First-principles data

## Rh(100): cyclo[CCH2CH2CHCHCH2CHCH]* → cyclo[CCH2CH2CHCCH2CHCH]* + H*
rev-vdW-DF2 results
remark: not checked against measurements
ΔE_rxn (species adsorbed separately): -0.23 eV

## the reaction Al(N(CH3)2)2(EtCp)* → Al(N(CH3)2)2* + (EtCp)* on Al/Ru-terminated RuAl(110)
RPBE//rev-vdW-DF2 results
remark: this method puts whole depositions too far uphill; an adsorbate's ring lies on the surface, and has nearly left its metal
ΔE_rxn (species adsorbed separately): -0.18 eV

## surface step Zr(C2H5)F3* → ZrF3* + C2H5* on Al-terminated ZrAl3(110) with the D0₂₃ structure
optB88-vdW//rev-vdW-DF2 results
remark: this method puts whole depositions too far uphill
ΔE_rxn (species adsorbed separately): 0.52 eV

## InN(0001)-(2×2) with N_ad atoms on an otherwise H-covered surface, reaction OH* + H* → H2O(g) (recombinative desorption) at an adatom and the nearest rest atom (N-H and In-OH), 1.30 nm² cell
HSE06-D3(BJ)//r2SCAN+rVV10 results
remark: not checked against measurements
reaction energy ΔE before by-product desorption, products adsorbed: 2.43 eV

## the reaction HiPr-amd* → iPr-amd* + H* on Al-terminated NiAl(100), HiPr-amd: N,N'-diisopropylacetamidine, iPr-amd: N,N'-diisopropylacetamidinate
r2SCAN+rVV10//rev-vdW-DF2 results
remark: not checked against measurements
ΔE_rxn (species adsorbed separately): -0.45 eV

## reaction HfH(NH2)CpCl2* → HfH(NH2)Cl2* + (Cp)* on Hf/N-terminated HfN(100)
rev-vdW-DF2 results
remark: this method puts whole depositions too far uphill
ΔE_rxn (species adsorbed separately): -0.28 eV

## surface step Al(acac)(CH3)2* → Al(acac)(CH3)* + CH3* over Ru(10-11), acac: acetylacetonate
RPBE//rev-vdW-DF2 results
remark: this method puts whole depositions too far uphill
ΔE_rxn (species adsorbed separately): -0.65 eV

## the reaction Ni(tmeda)Cl* → NiCl* + tmeda* on Ni(111), tmeda: tetramethylethylenediamine
RPBE//rev-vdW-DF2 results
remark: this method puts whole depositions too far uphill
ΔE_rxn (species adsorbed separately): 1.19 eV

## the reaction cyclo[CH2CH2CHCHCH]* → CpH* + H* on Al-terminated Ni2Al3(10-11)
rev-vdW-DF2 results
remark: not checked against measurements
ΔE_rxn (species adsorbed separately): 0.02 eV

## CH2C(CH2)N* dissociation to CH2CN* and CH2* on Ni–Si-terminated NiSi(111) with an adlayer of 2.6 Ni atoms nm⁻², 1.16 nm² cell
optB88-vdW//rev-vdW-DF2 results
remark: not checked against measurements
ΔE_rxn (species adsorbed separately): 0.22 eV

## reaction MoH* → Mo* + H* on Mo/Si-terminated tetragonal MoSi2(110)
rev-vdW-DF2 results
remark: this method puts whole depositions too far uphill
ΔE_rxn (species adsorbed separately): 0.31 eV

## the reaction CH3CHNCH3* → CH3CNCH3* + H* on Co/Si-terminated CoSi2(110)
RPBE//rev-vdW-DF2 results
remark: not checked against measurements
ΔE_rxn (species adsorbed separately): -0.12 eV

## Ge(100)-2×1 with the dangling bond of every dimer atom saturated by one H, etch step (*Ge)2(*GeH)Ge(OH) + H2O(g) + NH3(g) → (*Ge)2Ge(OH)2 + *GeH2 + NH3(g) (H2O breaking the Ge-Ge dimer bond, with NH3 as the proton's relay), 1.28 nm² cell
r2SCAN+rVV10 results
remark: not checked against measurements; other bonds change too
reaction energy ΔE_r (free reactants → free products): -0.27 eV
adsorbed product complex energy with respect to the isolated reactants: -0.77 eV
desorption energy E_des of the volatile product: 0.50 eV

## reaction Sc(N(CH3)2)3* → Sc(N(CH3)2)2* + N(CH3)2* on Sc/Si-terminated ScSi(010) (axes c < a < b)
optB88-vdW//rev-vdW-DF2 results
remark: this method puts whole depositions too far uphill
ΔE_rxn (species adsorbed separately): 0.81 eV

## the reaction CH3CH* → CH3C* + H* on Si/Ti-terminated Ti5Si3(0001)
rev-vdW-DF2 results
remark: not checked against measurements; the program warned about an electronic state
ΔE_rxn (species adsorbed separately): -1.05 eV

## bare (0001) surface of hexagonal La2O3, etch step Cl2(g) → Cl (on 1 La) + Cl (on 2 La and 1 O) (Cl2 breaking its Cl-Cl bond), 1.20 nm² cell
r2SCAN+rVV10 results
remark: not checked against measurements; the molecule's bond ends only stretched, and its full parting wasn't followed
E(product) − E(separated reactants): -1.22 eV

## dissociation of adsorbed SiI2CH3 into SiICH3* and I* on Si-terminated Mo5Si3(110)
RPBE//rev-vdW-DF2 results
remark: not checked against measurements
ΔE_rxn (species adsorbed separately): -1.12 eV

## reaction Al(Me-amd)I* → AlI* + Me-amd* on Al/Cu-terminated θ-CuAl2(101), Me-amd: N,N'-dimethylacetamidinate
rev-vdW-DF2 results
remark: this method puts whole depositions too far uphill
ΔE_rxn (species adsorbed separately): 0.27 eV

## the reaction (Cp)* → cyclo[CCHCHCHCH]* + H* on Pt(111)
r2SCAN+rVV10//rev-vdW-DF2 results
remark: not checked against measurements
ΔE_rxn (species adsorbed separately): 0.66 eV

## reaction HfCp2Cl2* + SiH3* → HfCp2Cl* + SiH3Cl* on Si-terminated HfSi(210) (axes b < c < a)
r2SCAN+rVV10//rev-vdW-DF2 results
remark: this method puts whole depositions too far uphill
ΔE_rxn (species adsorbed separately): 0.58 eV

## SiH3Cl* → SiH3* + Cl* on Co/Si-terminated CoSi(100) with 3.4 preadsorbed CH2CHCH2 per nm², 1.17 nm² cell
optB88-vdW//rev-vdW-DF2 results
remark: not checked against measurements; the layer rearranges into a higher form than its reference, and a lower one may exist; it may split as it lands
ΔE_rxn (species adsorbed separately): -0.23 eV

## Si-rich a-SiN:H with 13 at.% H (Si52N56H16 model), reaction Si-Si + HCl → Si-Cl + H-Si of one molecule with one Si-Si bond, at one 2.43 Å bond picked for a low transition state, with the attacked Si bonded to 3 N and 1 Si, and the leaving Si to 1 H, 2 N and 1 Si at angles of 106°, 110° and 117° to the bond
r2SCAN+rVV10 results
remark: this method missed its lab check on reaction energies; the glass is a bond-switching model; other bonds change too; the attacked bond doesn't fully break
E(product) − E(empty glass) − E(free molecule): 0.21 eV

## SiH3CH3* → SiH2CH3* + H* on CsCl-type RuSi(110), Ru/Si termination, 6.2 CO per nm² precoverage, 0.97 nm² cell
optB88-vdW//rev-vdW-DF2 results
remark: not checked against measurements; it may split as it lands
ΔE_rxn (species adsorbed separately): -0.27 eV

## unpassivated GaAs(110) surface, etch step (*AsH)(*Br)2GaBr → the surface without it + GaBr3(g) (GaBr3 leaving; once the site has reacted with 3 HBr), 1.35 nm² cell
RPBE//r2SCAN+rVV10 results
remark: not checked against measurements
reaction energy to separated products: 0.18 eV

## the reaction AlH2(N(CH3)2)* → AlH(N(CH3)2)* + H* on Al/Cu-terminated η2-CuAl(001) (axes b < c < a)
rev-vdW-DF2 results
remark: this method puts whole depositions too far uphill
ΔE_rxn (species adsorbed separately): 0.18 eV

## step MoI4* + Si* → MoI3* + SiI* on Si-terminated Mo3Si(110) at a pre-existing Si coverage of 17.7 per nm², 1.35 nm² cell
optB88-vdW//rev-vdW-DF2 results
remark: this method puts whole depositions too far uphill; the surface itself rearranges; the search may have missed a lower arrangement of the layer
ΔE_rxn (species adsorbed separately): -1.23 eV

## elementary reaction SiHCl3* → SiHCl2* + Cl* on the Si-terminated (111) surface of C54-phase TiSi2 at a preadsorbed I coverage of 5.9 nm⁻², 1.36 nm² cell
RPBE//rev-vdW-DF2 results
remark: not checked against measurements; the surface itself rearranges; an adsorbed state may be short-lived; the layer has a lower arrangement that the search missed
ΔE_rxn (species adsorbed separately): 1.32 eV

## amorphous phase of ZnSnO3, reaction Sn-O + NH3 → Sn-NH2 + H-O of one molecule with one Sn-O bond, lowest found in a search over such bonds
rev-vdW-DF2 on r2SCAN+rVV10 geometries results
remark: the same calculation in r2SCAN+rVV10 missed its lab check on reaction energies; a learned potential made the glass; the search is unsure in glasses with a metal; may be too high, as the bonds picked for it gave no value; the attacked bond doesn't fully break; includes a lasting rearrangement of the glass
E(product) − E(empty glass) − E(free molecule): 0.60 eV

## fluorinated α-Al2O3(0001), with 15.3 F per nm², ligand transfer F* + SiCl4 → Cl* + SiFCl3, which hands Cl to a top Al atom (originally bonded to 3 O and 3 F; already with 2 Cl in place of as many F), 1.37 nm² cell
HSE06-D3(BJ)//r2SCAN+rVV10 results
remark: not checked against measurements; a surface atom is also pulled from its site
final-state energy before desorption, relative to the separated reactants: 1.25 eV

## the reaction Si(CH3)2(OC(CH3)(CHC(CH3)(O)))* → Si(CH3)(OC(CH3)(CHC(CH3)(O)))* + CH3* on Cu(111)
optB88-vdW//rev-vdW-DF2 results
remark: not checked against measurements
ΔE_rxn (species adsorbed separately): 0.96 eV

## dissociation of adsorbed ZrF3 into adsorbed ZrF2 and adsorbed F on the Si-terminated (021) surface of ZrSi2 (c < a < b setting)
optB88-vdW//rev-vdW-DF2 results
remark: this method puts whole depositions too far uphill
ΔE_rxn (species adsorbed separately): 0.35 eV

## the reaction Ti(cyclo[CCHCHCHCH])* → Ti* + cyclo[CCHCHCHCH]* on Al-terminated γ-TiAl(110) precovered with 15.3 Al per nm², 1.37 nm² cell
rev-vdW-DF2 results
remark: this method puts whole depositions too far uphill; the surface itself rearranges; the layer rearranges into a higher form than its reference, and a lower one may exist
ΔE_rxn (species adsorbed separately): 2.12 eV